[r2SCAN+rVV10] MgAl4O7 (magnesium aluminum oxide) [C2/c], neutral oxygen vacancy (VO) (site 3 of 4), relative to the pure elements, supercell of 48 atoms: defect formation enthalpy ΔHf = 6.93 eV
[r2SCAN] Al7P6As [R3m], neutral aluminum vacancy (VAl) (site 2 of 7), relative to the pure elements, supercell of 56 atoms: defect formation enthalpy ΔHf = 5.15 eV
[r2SCAN+SOC] Sn5Ge5Si2 [Cm], neutral silicon antisite on the germanium site (SiGe) (next to 2 Ge and 2 Sn), relative to the pure elements, supercell of 36 atoms (remark: doubtful: it includes the strain energy of another functional's geometry): defect formation enthalpy ΔHf = 0.12 eV
[r2SCAN+SOC] intermetallic Pt9Sn2Bi [P4/mmm], neutral platinum vacancy (VPt) (site 1 of 4), relative to the pure elements, supercell of 24 atoms (remark: doubtful: it includes the strain energy of another functional's geometry): defect formation enthalpy ΔHf = 0.10 eV
[SevenNet-0 (machine-learned potential)] YCu3O4 (yttrium copper oxide) [Pm-3n], neutral carbon in an interstitial position (C(i)), relative to the pure elements, supercell of 32 atoms: defect formation enthalpy ΔHf = 2.70 eV
[HSE06] MgIn5Se8 (magnesium indium selenide) [I-4m2], neutral indium vacancy (VIn) (4-fold site), relative to the pure elements, supercell of 28 atoms (remark: doubtful: it includes the strain energy of another functional's geometry): defect formation enthalpy ΔHf = 1.10 eV
[HSE06] intermetallic AgCu4Al3 [Pmma], neutral silver antisite on the aluminum site (AgAl) (site 1 of 3), relative to the pure elements, supercell of 32 atoms (remark: doubtful: it includes the strain energy of another functional's geometry): defect formation enthalpy ΔHf = 0.60 eV
[r2SCAN+rVV10] Pb3SnSe3Te [P4mm], neutral lead vacancy (VPb) (site 2 of 3), relative to the pure elements, supercell of 32 atoms: defect formation enthalpy ΔHf = 1.52 eV